formula	symmetry	case	theory	remark	result
additional gallium atom in the amorphous Si₃N₄ matrix	-	charge +3, Fermi level at mid-gap, mean over cells' lowest sites	HSE06 on r2SCAN geometries	not checked against measurements; a learned potential made the glass; the guest binds to a flaw of the glass in some cells	solution energy relative to a free Ga atom -0.14 eV
Mo	Im-3m	Al on Mo's site	RPBE on r2SCAN geometries	not checked against measurements	E_sol(Al) vs. bulk Al -0.56 eV
hydrogenated amorphous carbon (a-C:H) with 36% H (modelled as C96H54)	-	one N2 molecule, at one cell's lowest site, centred 2.69 Å from the nearest atom of the undisturbed glass, closest contact N to H 2.62 Å	rev-vdW-DF2 on r2SCAN+rVV10 geometries	not checked against measurements; the glass is a bond-switching model; for the intact gas, which may also react with the glass	E(host + dissolved gas) − E(host) − E(free gas) -0.29 eV
additional silicon atom in the amorphous TiSi matrix	-	relaxed from the largest voids, mean over sites	PBEsol on r2SCAN geometries	not checked against measurements; a learned potential made the glass	incorporation energy with respect to bulk Si 0.19 eV
WSi2	I4/mmm	Ru on W's site, rich limits set by the pure elements or spontaneous vacancies, ignoring other compounds	RPBE on r2SCAN geometries	not checked against measurements; may not be converged with the cell's size	heat of solution of bulk ruthenium at the W-rich limit 0.37 eV; heat of solution of bulk ruthenium at the Si-rich limit -0.54 eV
Ta	Im-3m	C trapped at a vacancy, C next to 6 Ta, including the vacancy's formation, C taken from CH4 with release of H2	RPBE on rescaled r2SCAN geometries	not checked against measurements	solution energy without ZPE correction 2.83 eV; E_sol incl. r2SCAN ZPE 2.30 eV
OsAl	Pm-3m, No. 221	nitrogen trapped by the osmium vacancy, N next to 2 Al and 3 Os, including the vacancy's formation, N taken from NH3 with release of H2, removed Os referred to the pure element	RPBE on rescaled r2SCAN geometries	not checked against measurements	solution energy without ZPE correction 2.99 eV; E_sol incl. r2SCAN ZPE 2.60 eV
Ni2Al3	P-3m1	C trapped at a vacancy of Ni, C next to 4 Al, including the vacancy's formation, C taken from diamond, removed Ni referred to the pure element	DFT (r2SCAN)	not checked against measurements	solution energy without ZPE correction 3.93 eV
porous low-k organosilicate glass (SiCOH) with two methyl groups per three Si atoms (simulated as Si₂₇C₁₈O₄₅H₅₄)	-	one HF molecule, at one cell's lowest site, centred 2.65 Å from the nearest atom of the undisturbed glass, closest contact H to O 1.66 Å	rev-vdW-DF2 on r2SCAN+rVV10 geometries	not checked against measurements; the glass is a bond-switching model	E(host + dissolved gas) − E(host) − E(free gas) -0.50 eV
TiN	Fm-3m, No. 225	Ni atom occupying a Ti lattice site (Ni_Ti)	RPBE on r2SCAN geometries	not checked against measurements; may not be converged with the cell's size	Ni impurity formation energy, referenced to bulk Ni and bulk Ti 4.41 eV
Ta₂N	P-31m, No. 162	Ti atom occupying a Ta lattice site (Ti_Ta), rich limits set by the pure elements or spontaneous vacancies, ignoring other compounds	DFT (r2SCAN)	not checked against measurements	heat of solution of bulk titanium at the Ta-rich limit -0.93 eV; heat of solution of bulk titanium at the N-rich limit -2.47 eV
TaSi2	P6222	Na on Ta's site, rich limits set by the pure elements or spontaneous vacancies, ignoring other compounds	RPBE on r2SCAN geometries	not checked against measurements	heat of solution of bulk sodium at the Ta-rich limit 3.78 eV; heat of solution of bulk sodium at the Si-rich limit 2.45 eV
silicon oxycarbide (amorphous, 9 at% C, 0 at% H, model formula Si₄₂C₁₀O₆₄)	-	one Kr atom, at one cell's lowest site, centred 3.46 Å from the nearest atom of the undisturbed glass, closest contacts Kr to O 3.47 Å and Kr to O 3.61 Å	rev-vdW-DF2 on r2SCAN+rVV10 geometries	not checked against measurements; the glass is a bond-switching model	E(host + dissolved gas) − E(host) − E(free gas) -0.33 eV
Mo₂C	Pbcn, No. 60	Cu atom occupying a C lattice site (Cu_C), rich limits set by the pure elements or spontaneous vacancies, ignoring other compounds	RPBE on r2SCAN geometries	not checked against measurements	heat of solution of bulk copper at the Mo-rich limit 4.01 eV; heat of solution of bulk copper at the C-rich limit 4.56 eV
SiN:H (amorphous, H content 20 at.%, model Si₄₄N₆₂H₂₆)	-	one H2 molecule, at one cell's lowest site, centred 2.02 Å from the nearest atom of the undisturbed glass, closest contact H to H 2.01 Å	r2SCAN on r2SCAN+rVV10 geometries	not checked against measurements; the glass is a bond-switching model	E(host + dissolved gas) − E(host) − E(free gas) 0.06 eV
Cu	Fm-3m, No. 225	Cl at a vacancy trap site, Cl next to 12 Cu, including the vacancy's formation, Cl taken from Cl2 gas	r2SCAN+rVV10 on rescaled r2SCAN geometries	not checked against measurements	solution energy without ZPE correction 1.58 eV; E_sol incl. r2SCAN ZPE 1.58 eV